compound, symmetry, system, functional, remark, result
orthorhombic BiMnGaO5, Pbam, "(001)-oriented surface, terminated by half a layer of Bi2O2, with MnO2 beneath", r2SCAN+U, -, perpendicular relaxation of the outermost bismuth atoms away from the slab's central plane -0.23 Å; perpendicular relaxation of the outermost oxygen atoms away from the slab's central plane -0.16 Å
cubic Ca3AsBr3, Pm-3m, "(100)-oriented surface, CaBr2-terminated, with Ca2AsBr beneath, from the bulk band edges", r2SCAN+rVV10, -, E_vac − E_CBM 2.26 eV
orthorhombic SrAl2S4, Fddd, "Si substituting for Al, Wyck. 32h, x/a = 0.12, y/b = 0.26, z/c = 0.75", HSE06, further charges may be stable, (+/−) charge transition level above the VBM 3.53 eV; (+/−) charge transition level below the CBM 1.28 eV; (−/3−) charge transition level above the VBM 4.71 eV; (−/3−) charge transition level below the CBM 0.10 eV
orthorhombic NbNiAs, Pnma, "(100)-oriented surface, Nb-terminated, with Ni beneath", r²SCAN, -, perpendicular relaxation of the outermost niobium atoms away from the slab's central plane -0.64 Å
orthorhombic TmRhGe, Pnma, "(001)-oriented surface, Tm-terminated, with Ge beneath", r²SCAN, -, work function Φ 2.87 eV
trigonal NiTeS, P3m1, -, r2SCAN+rVV10, -, monolayer strain on release from the crystal -3.4 %; bulk interlayer spacing 4.94 Å; shortest interlayer contact 3.23 Å
MgZn2-type SmRu2, -, "(10-11)-oriented surface, terminated by half a layer of Ru, with SmRu beneath", r²SCAN, -, work function Φ 3.07 eV
Ca3Ge0.476Pb0.524O, Pm-3m, configurationally random alloy, r²SCAN, -, cell volume per atom 21.8 Å3/atom
tetragonal ordered BeSn0.5Ge0.5P2, I-4, "Li substituting for Be, 2c lattice site at (0, 0.5, 0.25) in reduced coordinates", HSE06, -, (0/−) charge transition level above the VBM 0.04 eV; (0/−) charge transition level below the CBM 1.59 eV
2H-YCuO2, P6_3/mmc, F substituting for O, r2SCAN with HSE06 band edges, -, (+/0) charge transition level above the VBM 2.52 eV; (+/0) charge transition level below the CBM 1.43 eV; (0/−) charge transition level above the VBM 2.60 eV; (0/−) charge transition level below the CBM 1.35 eV
Ba3Ti2O7, Fmm2, "(010) surface, ending in BaO over TiO2", r²SCAN, -, E_surf 0.42 J m⁻²
orthorhombic Ca3Zr2O7, Cmcm, "(511)-oriented surface, terminated by 5 O, with 2 O beneath, from the bulk band edges", r²SCAN, -, ionization potential (IP) 6.10 eV
orthorhombic SrY2O4, Pnma, "neutral vacancy on the Sr sublattice, Sr-rich chemical potentials", r²SCAN, -, formation enthalpy 8.36 eV
orthorhombic Hg2GeO4, Fddd, "(010)-oriented surface, terminated by 2 O, with Hg beneath, from the bulk band edges", r²SCAN, -, E_vac − E_CBM 5.75 eV
HfNi4P2, P42/mnm, "(110) surface, ending in Hf2P2 over 2 Ni", r²SCAN, -, work function Φ 3.88 eV
hexagonal MgRh6As4, P-6m2, "(10-11)-oriented surface, terminated by half a layer of Rh, with Mg beneath", r²SCAN, -, work function Φ 4.05 eV
orthorhombic IrSbS, Pbca, vacancy on the Ir sublattice, r2SCAN with HSE06 band edges, -, number of singly occupied orbitals in the 0 charge state 1; number of singly occupied orbitals in the -1 charge state 0.00; number of singly occupied orbitals in the -2 charge state 1; number of singly occupied orbitals in the -3 charge state 0.00
tetragonal Mn5GeB2, I4/mcm, "(001)-oriented surface, terminated by half a layer of Ge, with 2 Mn beneath", r²SCAN, -, half the trace of the surface stress tensor (tensile positive) 1.3 N/m
tetragonal B2CS, I-42d, S-on-B antisite defect, r2SCAN with HSE06 band edges, -, (2+/+) charge transition level above the VBM 0.06 eV; (2+/+) charge transition level below the CBM 2.16 eV; (+/0) charge transition level above the VBM 0.96 eV; (+/0) charge transition level below the CBM 1.26 eV; (0/−) charge transition level above the VBM 1.84 eV; (0/−) charge transition level below the CBM 0.38 eV
Li4Ca2MgSi2N6, C2/m, "P on Si's site, in the growth that favours it most", r2SCAN with HSE06 band edges, further charges may be stable, energy of defect formation with the Fermi level at the gap centre 0.61 eV
γ-GaSe, R3m, "P on Se's site, site 3a at 0 0 0.48, in the growth that favours it most", r2SCAN+rVV10 with HSE06 band edges, -, "formation energy (charge 0, Fermi level at VBM) 1.46 eV; formation energy (charge -1, Fermi level at VBM) 1.52 eV"
ZnFeF4, Cmmm, "(100) surface, ending in F over ZnFeF2", r2SCAN+U, -, filled surface-state level above Ev 0.76 eV; E_CBM − ESS (lowest unoccupied surface state) 0.14 eV; half the trace of the surface stress tensor (tensile positive) 0.6 N/m
pabstite (BaSnSi3O9), -, "(11-20)-oriented surface, terminated by half a layer of Si2O4, with O beneath, from the bulk band edges", r²SCAN, -, E_vac − E_CBM 3.37 eV
Y2O2(O2), C2/m, "Cl on O's site, site 4i at 0.41 0 0.56, in equilibrium with the phases into which the crystal would decompose", r2SCAN with HSE06 band edges, -, "formation energy (charge +1, Fermi level at VBM) 1.60 eV; formation energy (charge 0, Fermi level at VBM) 3.68 eV; formation energy (charge -1, Fermi level at VBM) 6.29 eV"